Calculations on Mg-site Ag in MgZnSeS (P3m1) with r²SCAN, against HSE06's band edges yield an acceptor transition level relative to the valence band maximum of 0.89 eV and a depth of the defect's deepest level from the nearer band edge of 0.89 eV.
Calculations on Bi-site Ca in Bi$_{2}$OSe$_{2}$ (P4/nmm) with a hydrogen-like model (on r²SCAN+rVV10's band mass) (remark: a hydrogen-like estimate) yield an acceptor transition level relative to the valence band maximum of 0.00 eV and a depth of the defect's deepest level from the nearer band edge of 0.00 eV.
Calculations on Bi-site Pb in Bi$_{2}$Ge$_{3}$O$_{9}$ (P6$_{3}$/m) with r²SCAN, against HSE06's band edges yield an acceptor transition level relative to the valence band maximum of 1.19 eV, a depth of the defect's deepest level from the nearer band edge of 1.19 eV, a photon energy ħω_max at the maximum of the defect emission band of 2.58 eV and a classical capture barrier of 2.19 eV.
Calculations on Ge-site Ga in Ca$_{5}$Ge$_{3}$O$_{11}$ (P$\bar{1}$) with r²SCAN, against HSE06's band edges yield an acceptor transition level relative to the valence band maximum of 1.59 eV and a depth of the defect's deepest level from the nearer band edge of 1.59 eV.
Calculations on Se-site P in Cu$_{2}$MgSiSe$_{3}$S (Cm) with r²SCAN, against HSE06's band edges yield an acceptor transition level relative to the valence band maximum of 0.86 eV and a depth of the defect's deepest level from the nearer band edge of 0.86 eV.
Calculations on a N interstitial defect in TlI-type SnS with a hydrogen-like model (on r²SCAN+rVV10's band mass) (remark: a hydrogen-like estimate) yield an acceptor transition level relative to the valence band maximum of 0.00 eV and a depth of the defect's deepest level from the nearer band edge of 0.00 eV.
With r²SCAN, against HSE06's band edges, we obtain for S on Br's site in SmBi2O4Br (P4/mmm) (remark: 4f levels left out) an acceptor transition level relative to the valence band maximum of 1.12 eV and a depth of the defect's deepest level from the nearer band edge of 1.08 eV.
With r²SCAN, against HSE06's band edges, we obtain for an Ag interstitial defect in BaSiO$_{3}$ (R$\bar{3}$m) an acceptor transition level relative to the valence band maximum of 3.77 eV.
With r²SCAN+rVV10, against HSE06's band edges, we obtain for Te-site Bi in Cd$_{7}$ZnTe$_{8}$ (cadmium zinc telluride) (F$\bar{4}$3m) an acceptor transition level relative to the valence band maximum of 0.71 eV and a depth of the defect's deepest level from the nearer band edge of 0.71 eV.
With r²SCAN+rVV10, against HSE06's band edges, we obtain for Sn-site Li in K$_{2}$SnSe$_{2}$ (potassium tin selenide) (P2$_{1}$/c) an acceptor transition level relative to the valence band maximum of 0.74 eV and a depth of the defect's deepest level from the nearer band edge of 0.74 eV.
Calculations on Sb-site Si in Zn$_{2}$Sn$_{2}$Sb$_{3}$As (C2) with a hydrogen-like model (on r²SCAN+rVV10's band mass) (remark: a hydrogen-like estimate) yield an acceptor transition level relative to the valence band maximum of 0.02 eV and a depth of the defect's deepest level from the nearer band edge of 0.02 eV.
Calculations on Ca on Ga's site in β-Ga2O3 (C2/m) with r²SCAN, against HSE06's band edges yield an acceptor transition level relative to the valence band maximum of 1.24 eV and a depth of the defect's deepest level from the nearer band edge of 1.24 eV.
Calculations on Mg on Ge's site in BeZnGe2As4 (I-42m) with a hydrogen-like model (on r²SCAN's band mass) (remark: a hydrogen-like estimate) yield an acceptor transition level relative to the valence band maximum of 0.02 eV and a depth of the defect's deepest level from the nearer band edge of 0.10 eV.
With r²SCAN, against HSE06's band edges, we obtain for interstitial O in CdBe2Se3 (Fdd2) an acceptor transition level relative to the valence band maximum of 1.31 eV and a depth of the defect's deepest level from the nearer band edge of 1.34 eV.
With a hydrogen-like model (on r²SCAN+rVV10's band mass), we obtain for a Cl interstitial defect in Sr$_{3}$PdAs$_{2}$ (strontium palladium arsenide) (Pnma) (remark: a hydrogen-like estimate) an acceptor transition level relative to the valence band maximum of 0.02 eV and a depth of the defect's deepest level from the nearer band edge of 0.02 eV.
Calculations on Sc-site Sr in Sc$_{3}$Ga$_{5}$O$_{12}$ (scandium gallium oxide) (Ia$\bar{3}$d) with r²SCAN, against HSE06's band edges yield an acceptor transition level relative to the valence band maximum of 1.02 eV and a depth of the defect's deepest level from the nearer band edge of 1.02 eV.
With r²SCAN, against HSE06's band edges, we obtain for Si-site B in Zn$_{2}$SiO$_{4}$-I an acceptor transition level relative to the valence band maximum of 2.12 eV, a depth of the defect's deepest level from the nearer band edge of 2.12 eV, a photon energy ħω_max at the maximum of the defect emission band of 1.69 eV and a classical capture barrier of 0.70 eV.
Calculations on Se-site P in Mg$_{5}$Te$_{4}$Se (P3m1) with r²SCAN+rVV10, against HSE06's band edges yield an acceptor transition level relative to the valence band maximum of 0.85 eV and a depth of the defect's deepest level from the nearer band edge of 0.85 eV.
With r²SCAN+rVV10, against HSE06's band edges, we obtain for Se-site Ru in δ-GaSe (P6$_{3}$mc) an acceptor transition level relative to the valence band maximum of 0.60 eV and a depth of the defect's deepest level from the nearer band edge of 0.65 eV.
With r²SCAN, against HSE06's band edges, we obtain for Y-site Ca in LaYO$_{2}$(O$_{2}$) (Cm) an acceptor transition level relative to the valence band maximum of 1.31 eV and a depth of the defect's deepest level from the nearer band edge of 1.31 eV.
Calculations on Cu vacancy in Nd4Cu2O7 (C2/m) with r²SCAN, against HSE06's band edges (remark: 4f levels left out) yield an acceptor transition level relative to the valence band maximum of 0.72 eV and a depth of the defect's deepest level from the nearer band edge of 0.72 eV.
With r²SCAN, against HSE06's band edges, we obtain for Zn-site Li in Sr$_{2}$ZnS$_{3}$ (strontium zinc sulfide) (Pnma) an acceptor transition level relative to the valence band maximum of 0.59 eV and a depth of the defect's deepest level from the nearer band edge of 0.59 eV.
Calculations on Zn-site Cu in MgZnSn$_{2}$As$_{4}$ (magnesium zinc tin arsenide) (I$\bar{4}$) with r²SCAN+rVV10, against HSE06's band edges yield an acceptor transition level relative to the valence band maximum of 0.16 eV, a depth of the defect's deepest level from the nearer band edge of 0.16 eV, a photon energy ħω_max at the maximum of the defect emission band of 0.76 eV and a classical capture barrier of 2.39 eV.
Calculations on Sc on Ge's site in Ge3N4 (P31c) with r²SCAN, against HSE06's band edges yield an acceptor transition level relative to the valence band maximum of 0.73 eV, a depth of the defect's deepest level from the nearer band edge of 0.73 eV, a photon energy ħω_max at the maximum of the defect emission band of 2.36 eV and a classical capture barrier of 1.98 eV.